compound	system	theory	remark	result
metal–insulator–metal stack (P42/nmc Hf0.5Zr0.5O2 (100) film, CoSi2 (001) electrodes with Si termination, short-circuited)	8 cation planes thick, ordered alloy, clamped to the polar phase's lattice, pseudocubic indices, fourfold axis in the plane along the polar phase's long axis, fluorite-type CoSi2 strained to fit the film, abrupt single-domain model, planes counted from an interface, mean of both sides	r²SCAN+rVV10	not checked against measurements; the electrode is strained by up to 5.1%; the film didn't stay uniform, so its phase and any polarization are only the starting ones	N(EF) in cation plane 1 0.105 per eV per cation; N(EF) in cation plane 2 0.0077 per eV per cation; N(EF) in cation plane 3 0.000235 per eV per cation; N(EF) in cation plane 4 2.7e-05 per eV per cation
wurtzite AlN(0001) thin-film capacitor with its top and bottom Cr(110) electrodes shorted together	8 cation planes thick, bcc Cr strained to fit the film, abrupt single-domain model, planes counted from the interface that the polarization points away from	r²SCAN+rVV10	not checked against measurements	N(EF) in cation plane 1 0.013 per eV per cation; N(EF) in cation plane 2 0.00093 per eV per cation; N(EF) in cation plane 3 9.8e-05 per eV per cation; N(EF) in cation plane 4 1.8e-05 per eV per cation; N(EF) in cation plane 5 8.1e-05 per eV per cation; N(EF) in cation plane 6 0.00069 per eV per cation
(001)-oriented polar orthorhombic Hf0.5Zr0.5O2 (space group Pca2_1) between short-circuited (110)-oriented tungsten electrodes	8 cation planes thick, ordered alloy, bcc W strained to fit the film, abrupt single-domain model, polarization counted from cubic fluorite, with 1/6 O removed for each outermost cation at its top interface, polarized toward the top interface, planes counted from the interface that the polarization points away from	r²SCAN+rVV10	not checked against measurements	N(EF) in cation plane 1 0.11 per eV per cation; N(EF) in cation plane 2 0.0056 per eV per cation; N(EF) in cation plane 3 0.00031 per eV per cation; N(EF) in cation plane 4 2.6e-05 per eV per cation; N(EF) in cation plane 5 6.4e-05 per eV per cation; N(EF) in cation plane 6 0.00088 per eV per cation
short-circuited capacitor of tetragonal P4mm KNbO3(001) with Co-terminated CoAl(001) electrodes	17 cation-containing layers counted from one interface to the other in the polarization direction, NbO2 facing the electrodes, CoAl of CsCl type strained into registry with the film, atomically abrupt, monodomain	r²SCAN+rVV10	not checked against measurements	N(EF) in cation plane 1 0.14 per eV per cation; N(EF) in cation plane 2 0.0038 per eV per cation; N(EF) in cation plane 3 0.013 per eV per cation; N(EF) in cation plane 4 0.00024 per eV per cation; N(EF) in cation plane 5 0.0014 per eV per cation; N(EF) in cation plane 6 1.9e-05 per eV per cation
short-circuited SrNbO3/KNbO3/SrNbO3 (001) capacitor with a tetragonal P4mm film and NbO2-terminated electrodes	17 cation planes thick, ending in KO, cubic perovskite SrNbO3 strained to fit the film, abrupt single-domain model, polarity named as it started, planes counted from the interface that the polarization points away from	r²SCAN+rVV10	not checked against measurements; the film lost most of its polarization as it relaxed	N(EF) in cation plane 1 0.0033 per eV per cation; N(EF) in cation plane 2 0.45 per eV per cation; N(EF) in cation plane 3 0.0052 per eV per cation; N(EF) in cation plane 4 0.33 per eV per cation; N(EF) in cation plane 5 0.0050 per eV per cation; N(EF) in cation plane 6 0.42 per eV per cation
capacitor stack at 0 V (film: wurtzite GaN (0001), both electrodes: Ru (0001))	8 cation planes thick, hcp Ru strained to fit the film, abrupt single-domain model, planes counted from the interface that the polarization points away from	r²SCAN+rVV10	not checked against measurements	N(EF) in cation plane 1 0.018 per eV per cation; N(EF) in cation plane 2 0.0017 per eV per cation; N(EF) in cation plane 3 0.00030 per eV per cation; N(EF) in cation plane 4 0.00024 per eV per cation; N(EF) in cation plane 5 0.00072 per eV per cation; N(EF) in cation plane 6 0.0030 per eV per cation
short-circuited TiN(111)/Al0.67Sc0.33N(0001)/TiN(111) capacitor with a wurtzite film and Ti-terminated electrodes	film thickness: 6 cation planes, alloy order: zigzag minority-cation chains, electrodes: rock-salt TiN strained to the film, interfaces: abrupt, single domain, plane order: tail to head of P	r²SCAN+rVV10	not checked against measurements; the electrode is strained by up to 5.6%	N(EF) in cation plane 1 0.064 per eV per cation; N(EF) in cation plane 2 0.0072 per eV per cation; N(EF) in cation plane 3 0.00094 per eV per cation; N(EF) in cation plane 4 0.0010 per eV per cation; N(EF) in cation plane 5 0.0063 per eV per cation; N(EF) in cation plane 6 0.019 per eV per cation
a shorted capacitor of tetragonal (P4mm) PbTiO3 (001) between TiN(001) electrodes	17 cation planes thick, ending in TiO2, rock-salt TiN strained to fit the film, abrupt single-domain model, planes counted from the interface that the polarization points away from	r²SCAN+rVV10	not checked against measurements; the electrode is strained by up to 8.1%	N(EF) in cation plane 1 0.095 per eV per cation; N(EF) in cation plane 2 0.0024 per eV per cation; N(EF) in cation plane 3 0.16 per eV per cation; N(EF) in cation plane 4 0.0020 per eV per cation; N(EF) in cation plane 5 0.19 per eV per cation; N(EF) in cation plane 6 0.0025 per eV per cation
short-circuited TaN(111)/ZnO(0001)/TaN(111) capacitor with a wurtzite film and Ta-terminated electrodes	8 cation planes thick, rock-salt TaN strained to fit the film, single domain, planes counted from the interface that the polarization points away from	r²SCAN+rVV10	not checked against measurements; an interface reacted	N(EF) in cation plane 1 0.26 per eV per cation; N(EF) in cation plane 2 0.017 per eV per cation; N(EF) in cation plane 3 0.0014 per eV per cation; N(EF) in cation plane 4 0.00011 per eV per cation; N(EF) in cation plane 5 0.00041 per eV per cation; N(EF) in cation plane 6 0.0064 per eV per cation
(001)-oriented polar orthorhombic Hf0.5Zr0.5O2 (space group Pca2_1) between short-circuited (110)-oriented molybdenum electrodes	8 cation planes thick, ordered alloy, bcc Mo strained to fit the film, single domain, polarization counted from cubic fluorite, with Si in place of all the outermost cations at its top interface, polarized away from the top interface, planes counted from the interface that the polarization points away from	r²SCAN+rVV10	not checked against measurements	N(EF) in cation plane 1 0.012 per eV per cation; N(EF) in cation plane 2 0.0034 per eV per cation; N(EF) in cation plane 3 0.00030 per eV per cation; N(EF) in cation plane 4 1.8e-05 per eV per cation; N(EF) in cation plane 5 4.5e-05 per eV per cation; N(EF) in cation plane 6 0.00059 per eV per cation
(001)-oriented polar orthorhombic ZrO2 (space group Pca2_1) between short-circuited (110)-oriented molybdenum electrodes	6 cation planes thick, bcc Mo strained to fit the film, abrupt single-domain model, polarization counted from cubic fluorite, planes counted from the interface that the polarization points away from	r²SCAN+rVV10	not checked against measurements	N(EF) in cation plane 1 0.090 per eV per cation; N(EF) in cation plane 2 0.0055 per eV per cation; N(EF) in cation plane 3 0.00034 per eV per cation; N(EF) in cation plane 4 0.00065 per eV per cation; N(EF) in cation plane 5 0.0077 per eV per cation; N(EF) in cation plane 6 0.15 per eV per cation
wurtzite AlN(0001) sandwiched between short-circuited Ti-terminated TiB2(0001) electrodes	8 cation layers thick, AlB2-type TiB2 strained to match the film, single domain with abrupt interfaces, layers numbered along the polarization direction	r²SCAN+rVV10	not checked against measurements	N(EF) in cation plane 1 0.0060 per eV per cation; N(EF) in cation plane 2 0.00028 per eV per cation; N(EF) in cation plane 3 5.6e-05 per eV per cation; N(EF) in cation plane 4 6.2e-06 per eV per cation; N(EF) in cation plane 5 2e-05 per eV per cation; N(EF) in cation plane 6 0.00018 per eV per cation
(001)-oriented polar orthorhombic Hf0.5Zr0.5O2 (space group Pca2_1) between short-circuited (110)-oriented platinum electrodes	8 cation planes thick, ordered alloy, fcc Pt strained to fit the film, abrupt single-domain model, polarization counted from cubic fluorite, polarized from bottom to top, with one O vacancy in the outermost layer at the top interface, one per 79 Å², neutral cell, planes counted from the interface that the polarization points away from	r²SCAN+rVV10	not checked against measurements; the electrode is strained by up to 5.7%; an electrode reconstructed	N(EF) in cation plane 1 0.033 per eV per cation; N(EF) in cation plane 2 0.0029 per eV per cation; N(EF) in cation plane 3 0.00017 per eV per cation; N(EF) in cation plane 4 1.3e-05 per eV per cation; N(EF) in cation plane 5 2.1e-05 per eV per cation; N(EF) in cation plane 6 0.00028 per eV per cation
wurtzite Al0.86Sc0.14N(0001) thin-film capacitor with its top and bottom Mo(111) electrodes shorted together	8 cation planes thick, ordered alloy with zigzag chains of the rarer cation, bcc Mo strained to fit the film, abrupt single-domain model, planes counted from the interface that the polarization points away from	r²SCAN+rVV10	not checked against measurements; the electrode is strained by up to 5.8%	N(EF) in cation plane 1 0.014 per eV per cation; N(EF) in cation plane 2 0.0016 per eV per cation; N(EF) in cation plane 3 0.00015 per eV per cation; N(EF) in cation plane 4 2.8e-05 per eV per cation; N(EF) in cation plane 5 6.5e-05 per eV per cation; N(EF) in cation plane 6 0.00056 per eV per cation
a shorted capacitor of tetragonal (P4mm) BaTiO3 (001) between SrO-ended SrRuO3(001) electrodes	17 cation planes thick, ending in TiO2, cubic perovskite SrRuO3 strained to fit the film, abrupt single-domain model, with Al in place of all the outermost cations at its top interface, polarized toward the top interface, planes counted from the interface that the polarization points away from	r²SCAN+rVV10	not checked against measurements	N(EF) in cation plane 1 0.027 per eV per cation; N(EF) in cation plane 2 0.0012 per eV per cation; N(EF) in cation plane 3 0.00064 per eV per cation; N(EF) in cation plane 4 2.1e-05 per eV per cation; N(EF) in cation plane 5 1.9e-05 per eV per cation; N(EF) in cation plane 6 5.3e-07 per eV per cation
(001)-oriented polar orthorhombic HfO2 (space group Pca2_1) between short-circuited (110)-oriented molybdenum electrodes	8 cation planes thick, bcc Mo strained to fit the film, abrupt single-domain model, polarization counted from cubic fluorite, planes counted from the interface that the polarization points away from	r²SCAN+rVV10	not checked against measurements	N(EF) in cation plane 1 0.097 per eV per cation; N(EF) in cation plane 2 0.0056 per eV per cation; N(EF) in cation plane 3 0.00028 per eV per cation; N(EF) in cation plane 4 2.1e-05 per eV per cation; N(EF) in cation plane 5 4.7e-05 per eV per cation; N(EF) in cation plane 6 0.00067 per eV per cation
a shorted capacitor of polar (Pca21) Hf0.5Zr0.5O2 (111) between Ru(0001) electrodes	6 cation planes thick, ordered alloy, at +1% biaxial strain, hcp Ru strained to fit the film, abrupt single-domain model, polarization counted from cubic fluorite, planes counted from the interface that the polarization points away from	r²SCAN+rVV10	not checked against measurements	N(EF) in cation plane 1 0.099 per eV per cation; N(EF) in cation plane 2 0.0059 per eV per cation; N(EF) in cation plane 3 0.00028 per eV per cation; N(EF) in cation plane 4 0.00037 per eV per cation; N(EF) in cation plane 5 0.0068 per eV per cation; N(EF) in cation plane 6 0.13 per eV per cation
ferroelectric t-PbTiO3(001) (P4mm) between (001)-oriented platinum plates with no voltage across them	17 cation planes thick, ending in TiO2, fcc Pt strained to fit the film, abrupt single-domain model, with Nb in place of all the outermost cations at its top interface, polarized away from the top interface, planes counted from the interface that the polarization points away from	r²SCAN+rVV10	not checked against measurements	N(EF) in cation plane 1 0.10 per eV per cation; N(EF) in cation plane 2 0.0060 per eV per cation; N(EF) in cation plane 3 0.0035 per eV per cation; N(EF) in cation plane 4 8.9e-05 per eV per cation; N(EF) in cation plane 5 8.7e-05 per eV per cation; N(EF) in cation plane 6 6.5e-06 per eV per cation
ferroelectric t-BaTiO3(001) (P4mm) between (001)-oriented iridium plates with no voltage across them	16 cation planes thick, ending in TiO2 below and BaO above, fcc Ir strained to fit the film, abrupt single-domain model, polarized toward the top interface, planes counted from the interface that the polarization points away from	r²SCAN+rVV10	not checked against measurements	N(EF) in cation plane 1 0.11 per eV per cation; N(EF) in cation plane 2 0.0041 per eV per cation; N(EF) in cation plane 3 0.0039 per eV per cation; N(EF) in cation plane 4 9.3e-05 per eV per cation; N(EF) in cation plane 5 0.00015 per eV per cation; N(EF) in cation plane 6 2e-06 per eV per cation
a shorted capacitor of tetragonal (P4mm) KNbO3 (001) between Ir-ended IrAl(001) electrodes	17 cation planes thick, ending in KO, CsCl-type IrAl strained to fit the film, abrupt single-domain model, planes counted from the interface that the polarization points away from	r²SCAN+rVV10	not checked against measurements; the electrode is strained by up to 6.1%	N(EF) in cation plane 1 0.16 per eV per cation; N(EF) in cation plane 2 0.021 per eV per cation; N(EF) in cation plane 3 0.00073 per eV per cation; N(EF) in cation plane 4 0.0016 per eV per cation; N(EF) in cation plane 5 2.4e-05 per eV per cation; N(EF) in cation plane 6 0.00025 per eV per cation
ferroelectric t-BaTiO3(001) (P4mm) between (001)-oriented silver plates with no voltage across them	17 cation planes thick, ending in TiO2, fcc Ag strained to fit the film, abrupt single-domain model, planes counted from the interface that the polarization points away from	r²SCAN+rVV10	not checked against measurements	N(EF) in cation plane 1 0.070 per eV per cation; N(EF) in cation plane 2 0.0031 per eV per cation; N(EF) in cation plane 3 0.065 per eV per cation; N(EF) in cation plane 4 0.0012 per eV per cation; N(EF) in cation plane 5 0.13 per eV per cation; N(EF) in cation plane 6 0.0022 per eV per cation
a shorted capacitor of tetragonal (P4mm) BaTiO3 (001) between TiC(001) electrodes	16 cation planes thick, ending in TiO2 below and BaO above, rock-salt TiC strained to fit the film, abrupt single-domain model, polarized away from the top interface, planes counted from the interface that the polarization points away from	r²SCAN+rVV10	not checked against measurements; the electrode is strained by up to 8.2%	N(EF) in cation plane 1 0.0043 per eV per cation; N(EF) in cation plane 2 0.28 per eV per cation; N(EF) in cation plane 3 0.0027 per eV per cation; N(EF) in cation plane 4 0.16 per eV per cation; N(EF) in cation plane 5 0.0017 per eV per cation; N(EF) in cation plane 6 0.11 per eV per cation
ferroelectric t-BaTiO3(001) (P4mm) between (001)-oriented vanadium plates with no voltage across them	16 cation planes thick, ending in TiO2 below and BaO above, bcc V strained to fit the film, abrupt single-domain model, polarized away from the top interface, reached by spontaneous reversal from the opposite polarity, planes counted from the interface that the polarization points away from	r²SCAN+rVV10	not checked against measurements; the electrode is strained by up to 5.9%	N(EF) in cation plane 1 0.031 per eV per cation; N(EF) in cation plane 2 0.57 per eV per cation; N(EF) in cation plane 3 0.0062 per eV per cation; N(EF) in cation plane 4 0.48 per eV per cation; N(EF) in cation plane 5 0.0049 per eV per cation; N(EF) in cation plane 6 0.33 per eV per cation
a shorted capacitor of wurtzite Al0.67Sc0.33N (0001) on Pt(111) and under Al(111)	8 cation planes thick, ordered alloy with zigzag chains of the rarer cation, fcc Pt and fcc Al strained to fit the film, abrupt single-domain model, polarized away from the top interface, planes counted from the interface that the polarization points away from	r²SCAN+rVV10	not checked against measurements; an electrode reconstructed	N(EF) in cation plane 1 0.023 per eV per cation; N(EF) in cation plane 2 0.0026 per eV per cation; N(EF) in cation plane 3 0.00040 per eV per cation; N(EF) in cation plane 4 7.4e-05 per eV per cation; N(EF) in cation plane 5 0.00025 per eV per cation; N(EF) in cation plane 6 0.00067 per eV per cation